{"compound": "gallium mononitride (GaN)", "system": "complex of a N interstitial and a N interstitial (N_i–N_i), most stable geometry for each charge state", "method": "r²SCAN", "remark": "not checked against measurements", "trap level Et − Ev (2+/+) [eV]": 1.28, "pressure derivative of the (+2/+1) level position above the valence-band maximum [meV/GPa]": -9, "pressure dependence of the (+2/+1) level depth below EC, d(EC − ET)/dP [meV/GPa]": 45}
{"compound": "monoclinic hafnium(IV) oxide", "space_group": "#14", "system": "O vacancy (V_O), 4-fold Hf-coordinated O site, mean distance 2.20 Å, total magnetic moment 1 μB for q = +1 and 0 μB for q = 0, metastable configuration for q = +1", "method": "HISS", "remark": "this method missed its lab check", "trap level Et − Ev (+/0) [eV]": 4.31, "trap depth Ec − Et (+/0) [eV]": 2.26}
{"compound": "2H-molybdenum(IV) selenide", "space_group": "#194", "system": "substitutional Cl on the Se site (Cl_Se)", "method": "r2SCAN+rVV10 with HSE06 band edges", "remark": "not converged with the cell's size; this method missed its lab check", "trap level Et − Ev (+/0) [eV]": 1.05, "trap depth Ec − Et (+/0) [eV]": 0.34}
{"compound": "zinc blende Ge0.5Si0.5", "system": "substitutional Hf on the Si site (Hf_Si)", "method": "G0W0 from r2SCAN + r2SCAN relaxation energies", "remark": "spin-orbit coupling matters here, and is left out; less sure for a partly filled d or f shell; a charge may not be stable; not converged with the cell's size; not checked against measurements", "trap level Et − Ev (+/0) [eV]": -0.04}
{"compound": "zinc-blende ZnSe", "space_group": "F-43m", "system": "As on Se's site", "method": "r2SCAN with HSE06 band edges + a polaron self-interaction correction", "remark": "may be too deep; the host's gap may be too narrow; this method missed its lab check", "trap level Et − Ev (0/−) [eV]": 0.75, "trap depth Ec − Et (0/−) [eV]": 1.67, "observed": "ZnSe (F-43m): defect level above the valence band = 0.7 eV (for As, acceptor, on Se site), defect level above the valence band = 110 meV, or 0.11 eV (for As, acceptor, approximate value)"}
{"compound": "β-trisilicon tetranitride", "system": "Ag interstitial (Ag_i), most stable geometry for each charge state", "method": "HSE06", "remark": "not checked against measurements", "trap level Et − Ev (0/−) [eV]": 4.68, "pressure derivative of the (0/-1) level position above the valence-band maximum [meV/GPa]": 1, "pressure dependence of the (0/-1) level depth below EC, d(EC − ET)/dP [meV/GPa]": 13}
{"compound": "gallium monoarsenide (GaAs)", "system": "complex of substitutional B on the Ga site and the H interstitial (B_Ga–H_i), most stable geometry for each charge state", "method": "DD-r2SCAN", "trap level Et − Ev (+/0) [eV]": 0.33, "pressure derivative of the (+1/0) level position above the valence-band maximum [meV/GPa]": 12, "pressure dependence of the (+1/0) level depth below EC, d(EC − ET)/dP [meV/GPa]": 101}
{"compound": "cuprite (red copper oxide)", "system": "substitutional Ni on the Cu site (Ni_Cu)", "method": "HSE06", "remark": "spin-orbit coupling matters here, and is left out; less sure for a partly filled d or f shell; a charge may not be stable; this method missed its lab check", "trap level Et − Ev (0/−) [eV]": 1.95, "trap depth Ec − Et (0/−) [eV]": 0.09}
{"compound": "diarsenic triselenide (As2Se3)", "space_group": "#12", "system": "Ni interstitial (Ni_i)", "method": "G0W0 from r2SCAN + r2SCAN+rVV10 relaxation energies", "remark": "a lower state may be missing; less sure for a partly filled d or f shell; a charge may not be stable; not converged with the cell's size; not checked against measurements", "trap level Et − Ev (+/0) [eV]": 0.40}
{"compound": "thallium interstitial in hydrogenated silicon nitride glass (SiN:H), 20 at.% hydrogen", "system": "lowest-energy site per supercell, averaged over supercells", "method": "PBEsol on r2SCAN geometries", "remark": "not checked against measurements; the glass is a bond-switching model; the guest binds to a flaw of the glass in some cells", "trap level Et − Ev (3+/+) [eV]": 0.29, "trap level Et − Ev (+/0) [eV]": 2.67}
{"compound": "4H-SiC", "space_group": "P63mc", "system": "Tc on Si's site, in its lowest form at each charge", "method": "DD-r2SCAN", "remark": "not checked against measurements", "trap level Et − Ev (+/0) [eV]": 1.85, "pressure derivative of the (+1/0) level position above the valence-band maximum [meV/GPa]": 6, "pressure dependence of the (+1/0) level depth below EC, d(EC − ET)/dP [meV/GPa]": -3}
{"compound": "O interstitial in low-density amorphous InGaZnO4 (5.24 g/cm³)", "system": "at a site where it rests at charge 0 as a peroxide ion, with O bonded to Ga at 1.99 Å, In at 2.21 Å, and O bonded to Zn at 2.07 Å, In at 2.25 Å, Zn at 2.29 Å", "method": "HSE06 (relaxed in HSE06)", "remark": "a learned potential made the glass; not checked against measurements, and a related check on crystals missed; one site in one model; includes a lasting rearrangement of the glass", "trap level Et − Ev (0/2−) [eV]": 1.38}
{"compound": "ordered Hf0.5Zr0.5O2", "space_group": "#7", "system": "complex of substitutional F on the O site and substitutional F on the O site (F_O–F_O), ordered alloy, lowest-energy configuration for each charge state", "method": "HSE06", "remark": "the pair may not be bound; its two charges lie on unlike sites or axes; not checked against measurements", "trap level Et − Ev (2+/2−) [eV]": 5.09, "pressure derivative of the (+2/-2) level position above the valence-band maximum [meV/GPa]": 6, "pressure dependence of the (+2/-2) level depth below EC, d(EC − ET)/dP [meV/GPa]": 5}
{"compound": "ferroelectric lithium metatantalate", "space_group": "#161", "system": "substitutional Ge on the Li site (Ge_Li)", "method": "r2SCAN with HSE06 band edges", "remark": "the host's gap is unsure", "trap level Et − Ev (3+/+) [eV]": 3.97, "trap depth Ec − Et (3+/+) [eV]": 1.47}
{"compound": "rhombohedral moly disulfide", "system": "substitutional P on the Mo site (P_Mo)", "method": "DD-RSH-CAM", "remark": "this method missed its lab check", "trap level Et − Ev (0/−) [eV]": 0.23, "trap depth Ec − Et (0/−) [eV]": 1.15}
{"compound": "F_N defect in a freestanding h-BN monolayer", "method": "rev-vdW-DF2", "remark": "such values missed their lab check", "trap level Et − Ev (2+/+) [eV]": -0.75, "Fermi-level position of the +2/+1 charge-state transition, with the vacuum level as zero [eV]": -6.72, "trap level Et − Ev (+/0) [eV]": -0.67, "Fermi-level position of the +1/0 charge-state transition, with the vacuum level as zero [eV]": -6.64, "trap level Et − Ev (0/−) [eV]": 4.50, "Fermi-level position of the 0/-1 charge-state transition, with the vacuum level as zero [eV]": -1.47}